| formula | system | functional | result |
|---|---|---|---|
| CH2CHCC on the (321) surface of molybdenum | - | rev-vdW-DF2 | total net Bader charge summed over the adsorbate atoms -1.76 e; work-function difference between the surface with and without the adsorbate, one adsorbate per 1.11 nm² -0.19 eV; top harmonic vibrational frequency of the adsorbed species 3026 cm⁻¹ |
| adsorption system of H2S on hydroxylated HfO2(001) (monoclinic phase), 7.6 bridging OH nm^-2 | associative (non-dissociative) adsorption at 0.95 nm⁻² | r2SCAN+rVV10 | q_ads (Bader, net) 0.05 e; E_vac(after adsorption) − E_vac(before adsorption) -0.18 eV |
| C2H6 adsorbed on clean Ge(100)-(2×2), primitive cell, buckled dimers | associative (non-dissociative) adsorption at 0.78 nm⁻² | r2SCAN+rVV10 | q_ads (Bader, net) -0.02 e; E_vac(after adsorption) − E_vac(before adsorption) -0.13 eV |
| SiH3(NiPr2) adsorbed on α-quartz SiO2(0001) with 9.7 geminal silanols per nm² | coverage 0.70 per nm², intact | r2SCAN+rVV10 | q_ads (Bader, net) 0.10 e; E_vac(after adsorption) − E_vac(before adsorption) -0.72 eV |